| Formula | System | Method | Remark | Oxygen-17 quadrupolar coupling C_Q [MHz] |
|---|---|---|---|---|
| melt-quenched amorphous InGaZnO₄ (quench rate 270 K/ps) | O atom (bonded to 2 In and 1 Zn; 2.81 Å from the defect) at interstitial H (charge +1; as a hydroxyl; nearest metals Ga at 2.3 Å, Ga at 2.7 Å, Zn at 2.7 Å, In at 2.8 Å and Zn at 3.0 Å) | HSE06 on r2SCAN geometries | such values missed their lab check; a learned potential made the glass | 5.24 |